{"compound": "rhombohedral PtPdNi₂", "space_group": "R3̄m, #166", "method": "EAM (force field)", "minimum optical phonon frequency ω_min at the Γ point (imaginary modes negative) [cm^-1]": 37.59}
{"compound": "orthorhombic CaMg₅Cu₂", "space_group": "Immm, #71", "method": "DFT-PBEsol", "minimum optical phonon frequency ω_min at the Γ point (imaginary modes negative) [cm^-1]": 98.87}
{"compound": "GaSn2Sb", "space_group": "I-42d", "method": "DFT-PBEsol", "minimum optical phonon frequency ω_min at the Γ point (imaginary modes negative) [cm^-1]": 38.92}
{"compound": "cubic FeW₃", "space_group": "Fm3̄m, #225", "method": "PET-OMat-S (machine-learned potential)", "minimum optical phonon frequency ω_min at the Γ point (imaginary modes negative) [cm^-1]": 129.7}
{"compound": "monoclinic La₃CuO₆", "space_group": "P2/m, #10", "method": "MACE-MPA-0+D3(BJ) (machine-learned potential)", "minimum optical phonon frequency ω_min at the Γ point (imaginary modes negative) [cm^-1]": 72.99}
{"compound": "hexagonal FrZnBi", "space_group": "P6̄m2, #187", "method": "PET-MAD-S 1.6 (machine-learned potential)", "minimum optical phonon frequency ω_min at the Γ point (imaginary modes negative) [cm^-1]": 27.41}
{"compound": "orthorhombic TiNbMo₅", "space_group": "Fmm2, #42", "method": "PET-OMAD-S (machine-learned potential)", "minimum optical phonon frequency ω_min at the Γ point (imaginary modes negative) [cm^-1]": 54.04}
{"compound": "BaAgF6", "space_group": "R-3m", "method": "SevenNet-0 (machine-learned potential)", "minimum optical phonon frequency ω_min at the Γ point (imaginary modes negative) [cm^-1]": 42.84}